Computed values

formula, system, functional, remark, "defect segregation energy, E_seg, from the TiSi2 bulk to the boundary (negative for attraction) [eV]"
in-plane diffusion of the F interstitial within the (101) twin boundary in C54 TiSi2, axes ordered a < b < c, PBEsol, not checked against measurements; some host atoms leave their sites in the lowest form, -0.25